HfSeH2 (R3m, No. 160), (0001) biaxial strain, ε_∥ = -2.25%, ε_⊥ = 0 by DFT-PBEsol (remark: without LO-TO splitting) -> ω_max(Γ) 1488 cm^-1
CoBiS (Pmn21, No. 31) by hybrid DFT (HSE06) (remark: without LO-TO splitting) -> ω_max(Γ) 341 cm^-1
HfTiHg (P4/nmm) by hybrid DFT (HSE06) (remark: without LO-TO splitting) -> ω_max(Γ) 281 cm^-1
FePtF6 (R-3, No. 148) by DFT-PBEsol (remark: without LO-TO splitting) -> ω_max(Γ) 521 cm^-1